Formula & Symmetry & System & Theory & Lattice strain Δd/d_0 of the (11-20) planes [%] \\
\hline
rhombohedral AlGa2BP4 & No. 160 & -1.5% equibiaxial strain in (11-20) & r2SCAN & 0.939 \\
Sc2S3 & R-3c & +1.6% biaxial strain in the (11-20) plane & r2SCAN & -1.526 \\
hexagonal GaCuMn & No. 194 & +0.8% equibiaxial strain in (11-20) & r2SCAN & -0.461 \\
trigonal PbLaSbO6 & No. 149 & +2% equibiaxial strain in (11-20) & r2SCAN & -1.962 \\
hexagonal ZnO & No. 186 & -0.5% equibiaxial strain in (11-20) & HSE06 & 0.536 \\
D019 Ir3Mo & - & +1.2% equibiaxial strain in (11-20) & r2SCAN & -0.732 \\
wurtzite MgSe & P63mc & +1.2% biaxial strain in the (11-20) plane & r2SCAN & -1.153 \\
trigonal PbSi2CGe2 & No. 156 & +3% equibiaxial strain in (11-20) & r2SCAN & -1.159 \\
hexagonal MoP & No. 187 & +3% equibiaxial strain in (11-20) & r2SCAN & -2.021 \\
NiAs-type SnPt & No. 194 & +1.6% equibiaxial strain in (11-20) & r2SCAN & -1.953 \\
AlB2-type CrB2 & - & +0.75% equibiaxial strain in (11-20) & r2SCAN & -0.264 \\
hexagonal ZnMg5O6 & No. 187 & +2% equibiaxial strain in (11-20) & r2SCAN & -2.127 \\
trigonal In3BN3P & No. 156 & +2% equibiaxial strain in (11-20) & r2SCAN & -1.331 \\
wurtzite GaAs & - & -1.5% equibiaxial strain in (11-20) & HSE06 & 0.865 \\
delta-Al3Pd2 & No. 164 & +2% equibiaxial strain in (11-20) & r2SCAN & -1.592 \\
trigonal Al5InAs3Sb3 & No. 156 & -1.5% equibiaxial strain in (11-20) & HSE06 & 0.976 \\